{"formula": "Si dangling-bond defect of the N_2O≡Si type near the interface of Si4O5N2 on Si(001)", "case": "1.9 Å into the amorphous Si4O5N2 from interface 1, total charge 0, reaction: Si-Cl + H2O → Si-OH + HCl", "xc": "HSE", "remark": "one path at one site in one model; not checked against measurements", "reaction energy (final less initial state) [eV]": -0.33}
{"formula": "two-Al-backed O dangling-bond trap near the amorphous Al2O3/single-layer MoS2 interface", "case": "1.7 Å into the amorphous Al2O3 from interface 1, total charge 0, reaction: O-H + H′2 → O-H′ + HH′", "xc": "r²SCAN+rVV10", "remark": "one path at one site in one model; an end point may not be fully relaxed; the path dips below its start; not checked against measurements", "reaction energy (final less initial state) [eV]": -0.17}
{"formula": "a Si dangling bond (backed by two N and one O) near the interface of Si2N2O on Si(001)", "case": "3.4 Å into the amorphous Si2N2O from interface 2, total charge 0, reaction: Si• + HF → Si-F + H", "xc": "r²SCAN", "remark": "one path at one site in one model; the released atom ends up bonded, not free; an end point may not be fully relaxed; the reactants have a lower arrangement; not checked against measurements", "reaction energy (final less initial state) [eV]": -1.18}
{"formula": "a Ga dangling bond (backed by three N) near the interface of SiO2 on the polar faces of GaN", "case": "0.7 Å into the GaN from interface 1, the Ga face, (0001), of GaN against SiO2, total charge 0, reaction: among the atoms of Ga-H + HF, a step that breaks Ga-H and F-H and forms Ga-F, Ga-H and H-H", "xc": "HISS", "remark": "one path at one site in one model; an end point may not be fully relaxed; the path dips below its start; the path dips below its end; not checked against measurements", "reaction energy (final less initial state) [eV]": 0.14}
{"formula": "an O vacancy near the interface of SiO2 on the polar faces of 4H-SiC", "case": "5.2 Å into the amorphous SiO2 from interface 1, the Si face, (0001), of 4H-SiC against SiO2, total charge 0, reaction: Si-Si + a free H atom → Si• + H-Si, or a bridge of H", "xc": "LC-ωPBE", "remark": "one path at one site in one model; not checked against measurements", "reaction energy (final less initial state) [eV]": -2.11}
{"formula": "a Ga dangling bond (backed by three N) near the interface of SiO2 on the polar faces of Al0.25Ga0.75N", "case": "0.6 Å into the Al0.25Ga0.75N from interface 1, the metal face, (0001), of Al0.25Ga0.75N against SiO2, total charge 0, reaction: among the atoms of Ga• + H2O, a step that breaks Ga-O and O-H and forms Al-O, Ga-H, Ga-O and Ga-O", "xc": "r²SCAN", "remark": "one path at one site in one model; may include a change elsewhere in the stack; the reactants have a lower arrangement; the products have a lower arrangement; not checked against measurements", "reaction energy (final less initial state) [eV]": 1.54}
{"formula": "missing O atom near the interface of a HfSiO4 film on Si(001)", "case": "0.9 Å into the amorphous HfSiO4 from interface 1, the upper (001) face of Si against HfSiO4, total charge +1, reaction: among the atoms of Si-H-Si, a step that breaks Si-H and forms Si-Si, O-Hf and O-H", "xc": "HISS", "remark": "one path at one site in one model; not checked against measurements", "reaction energy (final less initial state) [eV]": -0.13}
{"formula": "an As dangling bond (backed by one As, one Ga and one In) near the interface of Al2O3 on As-terminated In0.5Ga0.5As(001)", "case": "1.4 Å into the In0.5Ga0.5As from interface 2, the lower As-terminated (001) face of In0.5Ga0.5As against Al2O3, total charge 0, reaction: As-H + H2O → As-OH + H2", "xc": "r²SCAN+rVV10", "remark": "one path at one site in one model; an end point may not be fully relaxed; may include a change elsewhere in the stack; the path dips below its start; not checked against measurements", "reaction energy (final less initial state) [eV]": 1.16}
{"formula": "dangling bond on Si back-bonded to one Ge, one O and one Si near the interface between SiO2 and Si0.5Ge0.5(001) strained to the Si lattice", "case": "0.7 Å into the Si0.5Ge0.5 from interface 2, total charge 0, reaction: Si• + HF → Si-F + H", "xc": "HISS", "remark": "one path at one site in one model; the released atom ends up bonded, not free; an end point may not be fully relaxed; the path dips below its start; the path dips below its end; not checked against measurements", "reaction energy (final less initial state) [eV]": -0.88}
{"formula": "an O vacancy near the interface of HfO2 on Si(001)", "case": "1.1 Å into the amorphous HfO2 from interface 1, the upper (001) face of Si against HfO2, total charge 0, reaction: the O vacancy + H2 → 2 H on its cations", "xc": "HSE", "remark": "one path at one site in one model; the bonds that change differ from those named; an end point may not be fully relaxed; the path dips below its end; the reactants have a lower arrangement; not checked against measurements", "reaction energy (final less initial state) [eV]": -0.44}
{"formula": "near-interface regular Si–O bond, a-Hf0.5Zr0.5O2 on a-SiO2", "case": "1.5 Å into the amorphous SiO2 from interface 1, total charge 0, reaction: Si-O + H2O → Si-OH + H-O", "xc": "r²SCAN+rVV10", "remark": "one path at one site in one model; an end point may not be fully relaxed; may include a change elsewhere in the stack; not checked against measurements", "reaction energy (final less initial state) [eV]": -0.05}
{"formula": "an O vacancy near the interface of amorphous SiO2 on rutile SnO2(101)", "case": "1.9 Å into the rutile SnO2 from interface 1, total charge +1, reaction: H in the O vacancy → the vacancy + H on a nearby anion", "xc": "r²SCAN", "remark": "one path at one site in one model; not checked against measurements", "reaction energy (final less initial state) [eV]": -0.24}